Calculations on Pb on Zr's site in monoclinic ZrO2 (space group P21/c) (net spin 0 μB at charge 0 and 1 μB at charge -1) with HISS (remark: one charge is never the lowest (negative U); such values missed their lab check) yield an emission linewidth at 0 K for electron capture by the 0 charge state of 0.65 eV.
Calculations on H-doped MgZnO2 (Pmc2₁), 3.12% H_O, 1.3×10²¹ cm⁻³ (ordered alloy, periodic array of neutral dopants, site beside 2 Mg and 2 Zn, at the undoped r2SCAN lattice, site symmetry m, no spin-orbit coupling) with LAK on r2SCAN geometries (remark: not checked against measurements; another form is close in energy, and other methods may prefer it; the Fermi level is uncertain) yield a Fermi level position with respect to the conduction band edge (EF − Ec) of 0.773 eV.
With r2SCAN+rVV10, we obtain for the band of the symmetric Hf-Cl stretch of Cl bonded to Hf (mixed with the motion of the slab's own bonds; one mode per cell) at the reacting site after the step O-H* + O-HfCl3* → (O)2HfCl2* + HCl (earlier: HfCl4 binds at O-H and loses Cl as HCl) on Si(100)-(2×1):H,OH (one of each per dimer, OH at the same end of every dimer in a row) (1.2 nm² cell) (remark: the product may have lower forms) a d_avg of the bonds involved in the stretching mode of 2.333 Å and a longitudinal interatomic force constant (Cartesian IFC) of the bond of 14.8 eV/Å².
With PBEsol on HSE06 geometries, we obtain for a complex of a substitutional magnesium impurity at the indium site and a substitutional zirconium impurity at the indium site in c-In2O3 (charge +1, spin 1/2, on the In site with 6 O at a mean 2.18 Å and the In site with 6 O at a mean 2.19 Å, about C1 symmetry, nucleus: O with 1 Mg at 2.19 Å and 2 In at 2.19 to 2.29 Å, with the most spin) a ¹⁷O isotropic hyperfine coupling constant of -21.6 MHz, a uniaxial hyperfine constant b of the oxygen-17 nucleus (A∥ = a + 2b) of -76.1 MHz, a quadrupolar coupling constant χ of oxygen-17 of -8.20 MHz and an integrated spin magnetization in the atom's Voronoi volume of 0.519 electrons.
With r2SCAN+rVV10, we obtain for a slab model of the orthorhombic Pbcn Hf0.5Zr0.5O2 (100) surface (free-standing, 6 cation layers) (indexed on a 4.9 × 5.7 × 5.2 Å cell, Hf and Zr in alternate planes, with 1 HF taken up on each face per 30 Å² cell) (remark: not checked against measurements) an average bond distance in metal layer 1 counting inward from the surface (mean of top and bottom) of 2.052 Å, an average bond distance in metal layer 2 counting inward from the surface (mean of top and bottom) of 2.092 Å and an average bond distance in metal layer 3 counting inward from the surface (mean of top and bottom) of 2.090 Å.
Calculations on ferroelectric orthorhombic HfO2 (space group Pca21) with 6.25% of the anion sites occupied by S (stress-free, Hf32O60S4 cell, lowest unconstrained path found for polarization reversal in 32 formula units) with r2SCAN+rVV10 (remark: not checked against measurements) yield a switching barrier Eb of 30.1 meV per formula unit.
With HISS, we obtain for an O vacancy with added N near the interface of amorphous HfO2 on amorphous InGa3Zn2O8 (2.0 Å into the amorphous HfO2 from interface 1) (remark: one site in one model; a metastable level in HSE06; the defect moves or rebonds away from this site; includes a wider rearrangement of the stack; the same calculation in HSE06 missed its lab check) a thermodynamic transition level ε(+4/+3) relative to the valence band maximum of amorphous InGa3Zn2O8 of 3.65 eV.
With r2SCAN+rVV10, we obtain for a surface W atom (bonded to O and 10 W, and to Zn of the adsorbate; 1.2 Å below the adsorbate-free surface's top heavy atom; one of 2 alike) beside the adsorbed product of the step ZnEt2 → ZnEt* + Et* on W(110), with half a layer of O in threefold hollows (2×1) (coverage 0.88 per nm²) (remark: the product may have lower forms) a bonded W–O distance of 2.08 Å, a shortest W–W bond length of 2.64 Å, a d_max(W–W) of 3.22 Å and a length of the W-Zn bond to the adsorbed species of 2.81 Å.
Calculations on a surface N atom (bonded to 3 H and Si; donating an H bond to Cl, donating an H bond to N; 0.5 Å below the adsorbate-free surface's top heavy atom) beside intact adsorbed BCl3 on amorphous Si2N2O surface bearing 1.7 NH2, 3.4 OH and 3.4 NH nm⁻² (coverage 0.85 per nm²) with PBEsol ΔSCF on r2SCAN+rVV10 geometries (remark: its lab check passed, but had no case like this; one small patch, and a learned potential made the glass; the surface is metastable, as it has a lower form; a bond of the surface opens) yield a N 1s BE (vs. E_vac of the adsorbate-free surface, one-point calibration to experiment) of 406.09 eV and a ΔEB(N 1s) relative to the substrate line of 3.80 eV.
With DFT (r2SCAN), we obtain for an O atom (bonded to 2 In and 1 Ga; 3.38 Å from the defect) at an O vacancy with one H 4.6 Å away (charge +1; as H on metal; the missing O was bonded to 1 In and 3 Zn; the metals nearest to the vacant site are Zn at 1.9 Å, Zn at 2.3 Å, In at 2.6 Å, Zn at 2.9 Å and Ga at 3.2 Å) in InGaZnO4 (amorphous, quench rate = 270 K/ps) (remark: such values missed their lab check; a learned potential made the glass; includes a lasting rearrangement of the glass) a ¹⁷O quadrupole coupling C_Q (eQV_zz/h) of 2.25 MHz and an electric field gradient asymmetry parameter of 0.73.
Calculations on one impact of a neutral 5 eV F atom on freestanding 1L h-BN (incident along the normal, on a line that passes 0.71 Å from B at the top and 0.73 Å from N at the top, slab at 0 K) with PBEsol on r2SCAN geometries (remark: not checked against measurements; one trajectory, not a mean) yield a net energy change after the F impact: relaxed slab with the F plus whatever left it at rest, minus pristine slab plus free F of -2.07 eV.
Calculations on the reaction O-Zr(NMe2)3* + OH → O-Zr(NMe2)2(NMeCH2)* + H2O (hydrogen abstraction by a radical; following O-H* + Zr(NMe2)4 → O-Zr(NMe2)3* + HNMe2; the grafted Zr is bonded to one O and one OH of the surface) on α-cristobalite SiO2(101) with 4.9 single silanols per nm² (1.63 nm² cell) with r2SCAN+rVV10 (remark: not checked against measurements; the starting surface has a lower form) yield a reaction energy from separated reactants to separated products of -1.38 eV, a ΔE_rxn from the separated reactants to the adsorbed products, prior to desorption of -1.60 eV and an energy of desorption of the gaseous product of 0.22 eV.
Calculations on NH2/Ir(211) (methylcyclopentadienyl precoverage 1.6 nm⁻²) (1.82 nm² cell) with rev-vdW-DF2 (remark: this method missed its lab check on clean surfaces; the clean surface's cell may differ in width) yield a coverage-induced change in adsorption energy from the clean surface (positive if weaker) of 0.18 eV.
Calculations on the aqueous equilibrium [Zr(OH)4(H2O)2] + H3P2O7⁻ + H⁺ ⇌ [Zr(P2O7)(H2O)6] (ligand, in any protonation state: pyrophosphate) with ωB97M-V/SMD//B3LYP-D4 with no outer waters and a literature proton hydration energy (remark: not checked against measurements, and ωB97M-V/SMD's mean absolute error on binding constants is 9.3 log units) yield a log Keq at 25 °C of 15.1 and a ΔG°_rxn(25 °C) of -86.2 kJ mol⁻¹.
Calculations on the reaction Al(CH3)2* + MoO2I2* → Al(CH3)2I* + MoO2I* on Mo(111) with harmonic transition-state theory on optB88-vdW//rev-vdW-DF2 (remark: the same calculation in rev-vdW-DF2 missed its lab check on barriers; a pose with a barely broken bond is lower; the barrier may be far too high, as the path may not begin at the reactant's lowest pose; the path's real top is probably higher; only an estimate, as no saddle converged) yield a log10 of the reverse reaction rate per site in s⁻¹ at unit coverages and 300 °C of 1.4.
Calculations on wurtzite ZnS doped with 8.33% Cd on the cation sites (stress-free, one quasi-random Zn44Cd4S48 cell) with DFT (LDA) (remark: not checked against measurements) yield a thickness coupling coefficient kt² of 0.4 %.
Calculations on a complex of a substitutional boron impurity at the gallium site and a substitutional magnesium impurity at the gallium site in GaN (charge 0, spin 1/2, about C1 symmetry) with DD-PBE0 on HSE06 geometries yield a net unpaired spin on all boron atoms combined of 0.00 electrons, a net unpaired spin on all gallium atoms combined of -0.01 electrons, a net unpaired spin on all magnesium atoms combined of 0.00 electrons and a net unpaired spin on all nitrogen atoms combined of 1.01 electrons.
With HSE06 (partly with r2SCAN force constants) + T-matrix and Boltzmann transport, we obtain for Ga on Si's site in beta-Si3N4 (space group P63/m) (neutral, 1 unpaired electron, 1e20 defects/cm³, averaged over directions) (remark: the same calculation in r2SCAN missed its lab check; leaves out scattering by the defect's spin or reorientation; may not be converged in the phonon mesh; this method makes the pure crystal's conductivity far too high; a defect's relative effect may be much too large) a lattice thermal conductivity suppression (1 − κL/κL,0) at 300 K of 61 %.
Calculations on a fluorine interstitial defect in Ta2AlC (space group P63/mmc, hexagonal) (most stable site, F next to 3 Al and 2 Ta, F taken from F2 gas) with PBEsol on rescaled r2SCAN geometries (remark: not checked against measurements) yield a solution energy without ZPE correction of -2.17 eV and an energy of solution corrected for zero-point vibrations using r2SCAN frequencies of -2.16 eV.
Calculations on an O atom (bonded to 1 In, 1 Ga and 1 Zn; 3.39 Å from the defect) at interstitial H (charge -1; as a hydroxyl; nearest metals Ga at 2.4 Å, In at 2.4 Å, Ga at 2.5 Å, Zn at 2.6 Å and Ga at 2.7 Å) in amorphous In-Ga-Zn oxide (In:Ga:Zn = 1:4:1) with HSE06 on r2SCAN geometries (remark: such values missed their lab check; a learned potential made the glass; metals trap two of the electrons, and in HSE06 such forms are almost never as stable as charge +1) yield a ¹⁷O quadrupole coupling C_Q (eQV_zz/h) of 4.94 MHz.
Calculations on an O atom (bonded to 3 In at 2.02 to 2.05 Å) in amorphous multicomponent oxide with In, Ga and Zn cations in a mole ratio of 10:1:1 (defect-free, quenched sample 7) with DFT (r2SCAN) (remark: such values missed their lab check; a learned potential made the glass) yield a ¹⁷O quadrupole coupling C_Q (eQV_zz/h) of 3.57 MHz and an electric field gradient asymmetry parameter of 0.34.
With binary-encounter-Bethe (BEB) theory on G0W0 levels//ωB97X-D3(BJ), we obtain for gaseous Ta(NtBu)Cl (name: (tert-butylimido)chlorotantalum) (remark: not checked against measurements; spin-contaminated) a total ionisation cross section σ_ion for 8 eV electrons of 0.223 Å², a total ionisation cross section σ_ion for 10 eV electrons of 0.931 Å², a total ionisation cross section σ_ion for 12 eV electrons of 1.99 Å², a total ionisation cross section σ_ion for 15 eV electrons of 4.84 Å², a total ionisation cross section σ_ion for 20 eV electrons of 10.2 Å² and a total ionisation cross section σ_ion for 30 eV electrons of 17.2 Å².
Calculations on an added boron atom in amorphous WN (in one cell, at the most stable site, with nearby atoms N 1.45, N 1.47, W 2.34, W 2.35, W 2.35, W 2.68, W 2.71 Å away, without zero-point energy) with RPBE on rescaled r2SCAN geometries (remark: not checked against measurements; a most stable site has a host atom moved to another place, and a lower one may have been missed; a learned potential made the glass) yield a ΔE_sol per atom at the most stable site, referenced to α-B (rhombohedral) of -1.34 eV.
Calculations on aniline adsorbed on bare amorphous HfO2 (coverage 0.84 per nm², intact) with HSE06-D3//r2SCAN+rVV10 (remark: not checked against measurements; one small patch, and a learned potential made the glass) yield an energy of adsorption, negative when adsorption is favorable of -2.30 eV.
With HISS, we obtain for F on O's site next to a vacancy of O in alpha-Al2O3 (space group R-3c) (net spin 0 μB at charge +3 and 1 μB at charge +2, in a metastable form at charge +3) (remark: the pair isn't bound at some charges; such values missed their lab check) a vertical PL energy, conduction band electron captured by the defect at q = +3 of 4.03 eV, a vertical optical transition energy for electron ionization at q = +2 of 7.37 eV, a vertical photoluminescence energy for hole capture at charge +2 of 2.08 eV and a vertical optical transition energy for hole ionization at q = +3 of 5.42 eV.
With r2SCAN+rVV10, we obtain for antipolar orthorhombic (Pbca) ZrO2 doped with 6.25 cat.% Ba, charge-compensated by oxygen vacancies on 3.12% of the O sites (clamped to the polar phase's (001) plane at -2% biaxial strain, in its own lowest orientation, one quasi-random Zr30Ba2O62 cell) a cell volume normalized per cation site of 34.30 Å3 and a mean biaxial stress (tension positive) of -0.2 GPa.
With PBEsol on rescaled r2SCAN geometries, we obtain for a substrate-free layer, 1.5 nm thick, parallel to the (100) plane of Nb3Al (space group Pm-3n, cubic) (11 atomic layers, both faces Al/Nb-terminated) (remark: functionals differ widely on its moments) a density of states at the Fermi level of 1.31 states/(eV atom).
Calculations on wz-Zn0.67Mg0.33O with Si and compensating vacancies on 2.08% and 2.08% of the cation lattice sites, respectively (stress-free, one quasi-random Zn30Mg16SiO48 cell, uniform polarization reversal through the layered hexagonal structure) with HSE06 on r2SCAN+rVV10 geometries yield a calculated bandgap energy (at the transition state) of 3.0 eV.
With binary-encounter-Bethe (BEB) theory on G0W0 levels//ωB97X-D3(BJ), we obtain for gaseous BaMe2 (name: dimethylbarium) (remark: not checked against measurements; too low, as an outer core shell is left out) a total ionisation cross section σ_ion for 8 eV electrons of 0.874 Å², a total ionisation cross section σ_ion for 10 eV electrons of 2.34 Å², a total ionisation cross section σ_ion for 12 eV electrons of 3.71 Å², a total ionisation cross section σ_ion for 15 eV electrons of 6.33 Å², a total ionisation cross section σ_ion for 20 eV electrons of 9.46 Å² and a total ionisation cross section σ_ion for 30 eV electrons of 12.9 Å².
With rev-vdW-DF2, we obtain for the reaction Ni(iPr-dad)2* → Ni(CH3CH(CH2)NCHCHNCH(CH3)CH3)(iPr-dad)* + H* on Al-terminated NiAl(100) (iPr-dad: 1,4-diisopropyl-1,4-diazabutadiene) a breaking C-H bond distance at the TS of 1.55 Å, a ν‡ (magnitude of the imaginary frequency, fixed slab) of 1372 cm⁻¹, a net adsorbate charge at the transition state from Bader analysis of -3.10 e and a ZPE correction to Ea,fwd of -0.19 eV.
With DFT (PBEsol), we obtain for perovskite BaTiO3:La,Ga (4 La_Ba + 4 Ga_Ti per 8 f.u.) (one quasi-random cell, stress-free, space group Cc, pseudocubic axes a ≤ b ≤ c, single domain at 0 K and fixed strain) (remark: the same calculation in r2SCAN+rVV10 missed its lab check; the cell is polar, so this may be a frozen ferroelectric's response) an orientationally averaged static dielectric constant of 76.5, a static κ along the a axis of 84.0, a static εr along b of 84.0 and a static k value in the c direction of 61.5.
Calculations on Fe on Ga's site next to Hf on Ga's site in β-Ga2O3 (space group C2/m) (charge +1, spin 5/2, on the Ga site with 6 O at a mean 2.00 Å and the Ga site with 6 O at a mean 2.00 Å, about C1 symmetry, nucleus: Hf with 6 O at 2.01 to 2.15 Å, part of the defect, 3.13 Å from the atom with the most spin) with PBEsol on HSE06 geometries yield an integrated spin magnetization in the atom's Voronoi volume of 0.005 electrons.